Sc$_{2}$AlB$_{5}$N$_{8}$ (space group Cm, #8) by PBEsol (remark: doubtful: the cell and its end members may not have kept one structure) -> formation energy referenced to the Cm phases of Al$_{3}$B$_{5}$N$_{8}$ and Sc$_{3}$B$_{5}$N$_{8}$ 49.62 meV per atom